Simulation summary

* NbWCrN3 (space group Cm), Fe substituting for Cr, 1 in 4: PET-OMat-S (machine-learned potential) ΔE_sub 0.8 eV
* Zr2AgIn (space group I4/mmm), Pb substituting for In, 1 in 8: r²SCAN ΔE_sub 0.1 eV